DFT results

VMo2 in I4/mmm, (001) surface, 13.8 Å film; PBEsol; surface energy σ: 3.87 J/m²